Simulation summary

crystal, space group, theory, magnetic moment per atom [Bohr magnetons per atom]
Ag1 O14 P4 V2, P1̄, r2SCAN+U, 0.14